* Nb₄InC₃ (space group P6₃/mmc, no. 194): MACE-MPA-0 (machine-learned potential) elastic stiffness constant C44 114.4 GPa, Voigt-Reuss-Hill Poisson ratio ν_VRH 0.283
* ordered W₀.₅Mo₀.₅Si₂ (100) surface (space group C2/m, no. 12), 11.7 Å thick: LDA work function Φ 4.6 eV
* ordered Zr₀.₅Ti₀.₅O₂ (100) surface (space group I4̄m2, no. 119), 5.9 Å thick: PBEsol (remark: doubtful: it includes the strain energy of another functional's geometry) surface formation energy 0.8 J/m^2
* BaZnF4 (space group Cmc21), (010) surface, 7.3 Å film: r2SCAN+D3(BJ)-ATM ionization potential (IP) 7.6 eV